Within HSE06 ΔSCF on r²SCAN geometries, an In atom (with a share of the trapped electrons; neighbours O at 2.11, 2.12, 2.22 and 2.41 Å; nearest metal In at 2.88 Å; 4.34 Å from the defect) at interstitial H (charge -1; as a hydroxyl; nearest metals Ga at 2.5 Å, Zn at 2.5 Å, In at 2.6 Å, In at 2.6 Å and Zn at 3.3 Å) in a-InGaZnO4 obtained at a quenching rate of 3 K ps⁻¹ (remark: not checked against measurements; a learned potential made the glass; it may ionize in a larger cell; metals trap two of the electrons, and in HSE06 such forms are almost never as stable as charge +1; without the cell's charged background, about 0.2 eV higher per unit of positive charge) is found to have an In 3d core-level binding energy shift relative to the In average in the defect-free film of -1.03 eV.